[GGA-PBEsol] LiO3Br in R3m, rhombohedral: single-crystal elastic constant C44 = 4.16 GPa
[GGA-PBEsol] NaTl-type LiZn in Fd-3m, +1.8% shear strain between [001] and [110]: average nearest-neighbour interatomic distance = 2.600 Å, distance from lithium to the closest atom in its first coordination shell = 2.597 Å, largest Li–ligand distance in the first coordination shell = 2.649 Å
[r2SCAN meta-GGA] spinel Al2HgS4: conduction-band effective mass = 0.16 m₀
[GGA-PBEsol] Ag2BaS2 in I4/mmm, tetragonal (remark: without LO-TO splitting): highest Γ-point phonon frequency = 266 cm⁻¹